[TPSS] fluorite-type CoSi2 (Fm-3m), neutral Si vacancy, 24-atom cell, Co-rich (remark: doubtful: it includes the strain energy of another functional's geometry): formation energy = 2.05 eV